{"formula": "CuFeHf2O6", "sg": "Pc", "xc": "r2SCAN+U", "magnetic moment per atom [μ_B/atom]": 0.00}
{"formula": "rhombohedral Fe2Co4AlGe", "sg": "R-3m", "xc": "r2SCAN", "ΔHf [eV per atom]": -0.32}